## m-HfO₂, interstitial Be atom (Beᵢ), at the energy minimum of the migration path
PBEsol results
remark: a rival form or path lies close; not checked against measurements
lowest of the three principal elastic dipole components, charge +2, Fermi level pinned to the VBM (positive = lattice dilation): -4.5 eV
P2 (principal elastic dipole components ordered P1 ≤ P2 ≤ P3, positive = expansive), q = +2, EF = E_VBM: 1.7 eV
P_max(q = +2, EF = E_VBM), largest eigenvalue of the elastic dipole tensor (positive = expansion): 13.1 eV

## 4H-SiC, O on the C site (O(C)), most stable configuration of each charge state
HSE06 results
remark: not checked against measurements
lowest eigenvalue of the elastic dipole tensor in charge state 0 (positive for lattice expansion): -8.9 eV
second-largest principal component of the elastic dipole tensor for charge state 0 (positive if the defect expands the lattice): 2.8 eV
highest principal component of the elastic dipole tensor, P_max (charge state 0, positive for expansion of the host): 16.8 eV